CoAsTe (P213) was studied in DFT (r2SCAN), where its calculated lowest direct bandgap equals 0.73 eV.